Task: estimate the DFT (PBEsol) result for the (100) surface of Ga [Cmce] (6.8 Å film) (remark: doubtful).
Answer: electronic DOS in a window of about ±0.2 eV centered on the Fermi energy 0.505 states/eV per atom

Q: What does DFT (PBEsol) give for the (001) surface of B20 NiSi [P213] (6.7 Å film)?
A: The specific surface energy is 1.12 J/m2.

Q: What does PBE+D3(BJ) give for a 2D slab of Ga2In2SSe3 [Cm, No. 8] (1L nanosheet) (remark: doubtful)?
A: The electron affinity (EA) is 4.22 eV.

Q: What does PBE+D3(BJ) give for a sheet of BiSbSeTe2 [P2/m] (1 layer)?
A: The calculated lowest direct bandgap is 1.034 eV.

Q: What does DFT-LDA give for the (001) GaZrH3 surface [Cmcm, No. 63] (10.9 Å slab) (remark: doubtful: the cells may differ in a second way, such as a distortion that only some of them made, so their differences needn't come from the stated change)?
A: The electronic DOS in a window of about ±0.2 eV centered on the Fermi energy is 0.167 states/eV per atom.

Task: estimate the r2SCAN+rVV10 result for IrTeSe [Cm] (remark: doubtful: it includes the strain energy of another functional's geometry).
Answer: E_f -0.36 eV/atom

Q: What does DFT (PBE) give for NbAl4HfC6 [C2/m, No. 12]?
A: The average volume per atom is 10.6 Å³ per atom.

Q: What does DFT (PBE) give for Au substituting for Cu in Al3CuCo [P3m1, No. 156] (substitution level 1/6)?
A: The electronic DOS in a window of about ±0.4 eV centered on the Fermi energy is 0.309 states/eV per atom.

Task: estimate the HSE06 hybrid DFT result for a 2D slab of BiSb3Se2Te4 [Cm, No. 8] (2 ML).
Answer: calculated lowest direct bandgap 0.721 eV

Q: What does DFT-LDA give for the (110) Pb2TeSe surface [Pmc21, No. 26] (9.6 Å slab)?
A: The ionization energy is 4.77 eV.

Task: estimate the r2SCAN meta-GGA result for Zr substituting for Hf (3-fold site) in Hf8C5 [R-3m, No. 166] (dopant: Zr, 12.5%).
Answer: cell length a 6.561 Å, lattice parameter c 15.98 Å and relative change in volume per atom 0.698 %

Q: What does MACE-MPA-0+D3(BJ) (machine-learned potential) give for Sc9Ga2YN12 [C2/m, No. 12]?
A: The average volume per atom is 11.2 Å³ per atom.

Task: estimate the r2SCAN meta-GGA result for the (10-10) YLaO3 surface [R32, No. 155] (5.2 Å slab).
Answer: electron affinity (EA) 1.50 eV

Task: estimate the PBE+D3(BJ) result for GaIn3Se4 [Pm, No. 6].
Answer: harmonic mean of the directional hole effective masses 0.106 m0

Task: estimate the DFT (PBEsol) result for the (100) surface of SrGa4 [I4/mmm] (6.6 Å film).
Answer: electron work function 3.97 eV

Task: estimate the DFT-LDA result for a neutral N vacancy (site 1 of 2) in BN [P-6m2, No. 187] (48 atoms/cell) (remark: doubtful: the moment doesn't fit the electron count, so bands are partly filled on this k-mesh).
Answer: net magnetic moment of the simulation cell (spin only) 0.804 μB and maximum atom-resolved spin moment 0.158 μB

Q: What does r2SCAN meta-GGA give for Ga5PAs2Sb2 [Imm2, No. 44] (remark: doubtful: the gap is so narrow that the bands may be crossed or inverted)?
A: The calculated lowest direct bandgap is 0.112 eV.

Q: What does r2SCAN meta-GGA give for the (11-20) CuPt-ordered GaAlAs2 surface [R3m, No. 160] (4.0 Å slab)?
A: The ionization energy is 5.69 eV.

Task: estimate the PBE+D3(BJ) result for a neutral In-on-S antisite defect (site 2 of 3) in Ga6In2Se5S3 [P3m1, No. 156] (pure-element reservoirs, 48-atom supercell).
Answer: ΔEf 3.14 eV

Experimentally, Mo (bcc, Im-3m) has a mean surface energy of 2.2 J/m².
Q: What does DFT (PBE) give for the (001) body-centered cubic Mo surface (9.5 Å slab)?
A: The specific surface energy is 3.20 J/m2.

Task: estimate the DFT-LDA result for the (110) surface of MoB [I41/amd] (5.5 Å film).
Answer: electronic DOS in a window of about ±0.4 eV centered on the Fermi energy 0.559 states/eV per atom

Task: estimate the PET-OMat-S+D3(BJ) (machine-learned potential) result for PbCsBrCl2 [P4/mmm, No. 123].
Answer: compression modulus 23 GPa

Task: estimate the DFT (PBE) result for beta-WP2.
Answer: electronic DOS in a window of about ±0.2 eV centered on the Fermi energy 0.180 states/eV per atom

Q: What does DFT-LDA give for Al2SeS [R3m, No. 160]?
A: The E_f is -0.81 eV/atom.